Computed values

hexagonal SrZn5 (space group P6/mmm, No. 191) by vdW-DF-cx => E_form -0.22 eV/atom
hexagonal TiTaAl (space group P6_3/mmc, No. 194) by DFT (LDA) => average DOS within approximately ±0.2 eV of the Fermi level 0.416 states/eV per atom